Calculated properties

compound  system  method  remark  energy of the transition state relative to the gas-phase reactant [eV]
the reaction Mo(CH2CHCH2)Cp(CO)2* → Mo(CH2CHCH2)(CO)2* + (Cp)* on Mo(321) precovered with 1.8 (Cp) per nm²  1.67 nm² cell  optB88-vdW//rev-vdW-DF2  the same calculation in rev-vdW-DF2 missed its lab check on clean surfaces' barriers; the barrier may be far too high, as the path may not begin at the reactant's lowest pose; a lower path, on which other bonds change too, may exist; only an estimate, as no saddle converged  -0.09